DFT results

[MS-PBEl] rhombohedral Al1 As1 Bi1 P1 (space group R3m, #160): formation enthalpy = -0.06 eV atom⁻¹
[vdW-DF3-opt1] KAlSbH (space group R3m): formation enthalpy = -0.40 eV atom⁻¹
[PET-MAD-S 1.6 (machine-learned potential)] L21 NbRu2Al: formation enthalpy = -0.76 eV atom⁻¹
[DFT (LDA)] InGa2P2As (space group I-4m2) (remark: doubtful: it includes the strain energy of another functional's geometry): formation enthalpy = -0.29 eV atom⁻¹
[DFT (LDA)] ZrMoGe4 (space group Cmmm): formation enthalpy = -0.32 eV atom⁻¹
[SCAN+rVV10] cubic intermetallic TiPd7 (space group Fm-3m, #225) (remark: doubtful: it includes the strain energy of another functional's geometry): formation enthalpy = -0.34 eV atom⁻¹
[DFT-PBEsol] MgTl2SiSe4 (space group I-42m): formation enthalpy = -0.64 eV atom⁻¹
[DFT (LDA)] monoclinic lithium beryllium nitride (LiBeN) (space group P21/c, #14) (remark: doubtful: it includes the strain energy of another functional's geometry): formation enthalpy = -1.06 eV atom⁻¹